Simulation summary

crystal, system, theory, remark, result
a-InGaZnO4, "In atom (neighbours O at 2.06, 2.13, 2.17, 2.19, 2.21 and 2.43 Å; nearest metal Ga at 3.02 Å; 4.19 Å from the defect) at an O vacancy (charge +1; the missing O was bonded to 1 Ga and 3 Zn; nearest metals Ga at 1.6 Å, Zn at 2.0 Å, Zn at 2.7 Å, Zn at 2.8 Å and Ga at 3.6 Å)", HSE06 on r2SCAN geometries, a learned potential made the glass; this form is never the stable one in HSE06, s-orbital spin population in the atom's PAW sphere 0.001 electrons; spin-up minus spin-down p occupancy of the atom's PAW sphere 0.000 electrons; local d spin magnetization in the PAW sphere 0.000 electrons
amorphous Ga-Zn-O with Ga:Zn = 1:5, "Zn atom (neighbours O at 1.90, 1.90, 2.09 and 2.13 Å; nearest metal Ga at 2.74 Å; 2.23 Å from the defect) at an O vacancy (charge +1; the missing O was bonded to 1 Ga and 3 Zn; nearest metals Ga at 1.5 Å, Zn at 1.9 Å, Zn at 2.2 Å, Zn at 2.3 Å and Zn at 3.4 Å)", r²SCAN, a learned potential made the glass; this form is never the stable one in HSE06, s-orbital spin population in the atom's PAW sphere -0.003 electrons; spin-up minus spin-down p occupancy of the atom's PAW sphere 0.000 electrons; local d spin magnetization in the PAW sphere 0.010 electrons
a-In–Ga–Zn–O with cation ratio In:Ga:Zn = 2:3:1, "O atom (neighbours Ga at 1.83 Å (which has 3 O), Ga at 1.90 Å (4 O), In at 2.48 Å (6 O); 3.06 Å from the defect) at an O vacancy holding one H (charge 0; as H on metal; the missing O was bonded to 1 In and 2 Ga; nearest metals Ga at 1.8 Å, Ga at 1.9 Å, In at 2.2 Å, Ga at 3.5 Å and Ga at 3.8 Å)", HSE06 on r2SCAN geometries, a learned potential made the glass; this form is never the stable one in HSE06, s-orbital spin population in the atom's PAW sphere 0.004 electrons; spin-up minus spin-down p occupancy of the atom's PAW sphere 0.073 electrons
a-In–Ga–Zn–O with cation ratio In:Ga:Zn = 1:4:1, "Ga atom (neighbours O at 1.80, 1.83, 1.98 and 2.23 Å; nearest metal Zn at 2.62 Å; 1.98 Å from the defect) at an O vacancy (charge +1; the missing O was bonded to 1 Ga and 2 Zn; nearest metals Zn at 1.6 Å, Ga at 2.0 Å, Zn at 2.2 Å, Ga at 3.2 Å and In at 3.6 Å)", r²SCAN, a learned potential made the glass; this form is never the stable one in HSE06, s-orbital spin population in the atom's PAW sphere 0.044 electrons; spin-up minus spin-down p occupancy of the atom's PAW sphere 0.074 electrons; local d spin magnetization in the PAW sphere 0.015 electrons
amorphous Ga-Zn-O with Ga:Zn = 5:1, "Ga atom (neighbours O at 1.84, 1.88, 1.89 and 1.98 Å; nearest metal Ga at 2.89 Å; 1.8 Å from the defect) at an O vacancy (charge +1; the missing O was bonded to 3 Ga; nearest metals Ga at 1.8 Å, Ga at 1.9 Å, Ga at 2.5 Å, Zn at 3.1 Å and Ga at 3.4 Å)", HSE06 on r2SCAN geometries, a learned potential made the glass; this form is never the stable one in HSE06, s-orbital spin population in the atom's PAW sphere 0.027 electrons; spin-up minus spin-down p occupancy of the atom's PAW sphere 0.031 electrons; local d spin magnetization in the PAW sphere 0.011 electrons
a-Ga2O3, "Ga atom (neighbours O at 1.83, 1.84 and 1.91 Å; H at 1.58 Å; nearest metal Ga at 3.04 Å; 1.58 Å from the defect) at an O vacancy holding one H (charge 0; as H on metal; the missing O was bonded to 3 Ga; nearest metals Ga at 2.2 Å, Ga at 2.4 Å, Ga at 2.6 Å, Ga at 3.1 Å and Ga at 3.3 Å)", HSE06 on r2SCAN geometries, a learned potential made the glass; this form is never the stable one in HSE06, s-orbital spin population in the atom's PAW sphere 0.001 electrons; spin-up minus spin-down p occupancy of the atom's PAW sphere 0.008 electrons; local d spin magnetization in the PAW sphere 0.000 electrons
a-In–Ga–Zn–O with cation ratio In:Ga:Zn = 1:3:6, "O atom (neighbours Ga at 1.89 Å (which has 3 O), Zn at 1.95 Å (4 O), Zn at 1.98 Å (3 O), Zn at 2.24 Å (5 O); 2.9 Å from the defect) at an O vacancy (charge +1; the missing O was bonded to 2 Ga and 2 Zn; nearest metals Ga at 1.8 Å, Zn at 2.2 Å, Zn at 2.4 Å, Ga at 3.0 Å and Zn at 3.1 Å)", r²SCAN, a learned potential made the glass; it may ionize in a larger cell; this form is never the stable one in HSE06, s-orbital spin population in the atom's PAW sphere 0.009 electrons; spin-up minus spin-down p occupancy of the atom's PAW sphere 0.065 electrons
amorphous In-Ga-Zn oxide (In:Ga:Zn = 1:3:2), "H atom (neighbours Ga at 1.56 Å (which has 3 O), Zn at 1.92 Å (3 O); nearest O at 2.51 and 2.71 Å) at an O vacancy holding two H (charge +1; as two H on metals; the missing O was bonded to 1 In, 1 Ga and 2 Zn; nearest metals Ga at 1.7 Å, Zn at 1.9 Å, Zn at 2.3 Å, In at 2.8 Å and Zn at 3.5 Å)", r²SCAN, a learned potential made the glass; this form is never the stable one in HSE06, s-orbital spin population in the atom's PAW sphere 0.014 electrons
amorphous In-Ga-Zn oxide (In:Ga:Zn = 1:2:1), "Ga atom (neighbours O at 1.88, 1.88, 1.92, 2.07 and 2.21 Å; nearest metal In at 3.17 Å; 2.52 Å from the defect) at interstitial H (charge 0; as H on metal; nearest metals Zn at 1.7 Å, Ga at 2.5 Å, Ga at 2.8 Å, Ga at 2.9 Å and In at 2.9 Å)", LAK on r2SCAN geometries, a learned potential made the glass; this form is never the stable one in HSE06, s-orbital spin population in the atom's PAW sphere -0.002 electrons; spin-up minus spin-down p occupancy of the atom's PAW sphere -0.002 electrons; local d spin magnetization in the PAW sphere 0.000 electrons
amorphous In-Ga-O with In:Ga = 1:1, "Ga atom (neighbours O at 1.86, 1.87, 1.90, 1.94 and 2.22 Å; nearest metal Ga at 3.15 Å; 4.26 Å from the defect) at an O vacancy holding one H (charge 0; as H on metal; the missing O was bonded to 3 In; nearest metals In at 1.9 Å, In at 2.1 Å, Ga at 3.2 Å, In at 3.3 Å and In at 3.5 Å)", LAK on r2SCAN geometries, a learned potential made the glass; it may ionize in a larger cell; this form is never the stable one in HSE06, s-orbital spin population in the atom's PAW sphere 0.005 electrons; spin-up minus spin-down p occupancy of the atom's PAW sphere 0.005 electrons; local d spin magnetization in the PAW sphere 0.002 electrons
a-In–Ga–Zn–O with cation ratio In:Ga:Zn = 1:1:2, "H atom (neighbours Ga at 1.63 Å (which has 3 O), Zn at 1.90 Å (3 O); nearest O at 2.79 and 2.88 Å; H at 2.27 Å) at an O vacancy holding two H (charge +1; as two H on metals; the missing O was bonded to 1 Ga and 2 Zn; nearest metals Ga at 1.9 Å, Zn at 2.0 Å, Zn at 2.2 Å, Zn at 3.2 Å and Ga at 3.3 Å)", r²SCAN, a learned potential made the glass; the structure isn't a minimum in HSE06; this form is never the stable one in HSE06, s-orbital spin population in the atom's PAW sphere 0.020 electrons
amorphous Ga-Zn-O with Ga:Zn = 1:2, "O atom (neighbours Zn at 1.97 Å (which has 4 O), Zn at 1.98 Å (4 O), Zn at 1.99 Å (5 O), Zn at 2.06 Å (4 O); 2.74 Å from the defect) at an O vacancy (charge +1; the missing O was bonded to 1 Ga and 2 Zn; nearest metals Zn at 1.4 Å, Ga at 1.8 Å, Zn at 3.0 Å, Zn at 3.3 Å and Ga at 3.4 Å)", LAK on r2SCAN geometries, a learned potential made the glass; this form is never the stable one in HSE06, s-orbital spin population in the atom's PAW sphere 0.005 electrons; spin-up minus spin-down p occupancy of the atom's PAW sphere 0.055 electrons